Calculated properties

compound  case  method  remark  gallium-71 quadrupolar coupling C_Q [MHz]  electric field gradient asymmetry parameter
a-InGaZnO4 at a low density of 4.75 g/cm³  Ga atom (bonded to 4 O; 3.60 Å from the defect) at interstitial H (charge +1; as a hydroxyl; nearest metals Ga at 2.6 Å, In at 2.8 Å, Ga at 2.9 Å, Zn at 3.0 Å and Zn at 3.4 Å)  r2SCAN meta-GGA  such values missed their lab check; a learned potential made the glass; the sign means little, as η is near 1  14.3  0.97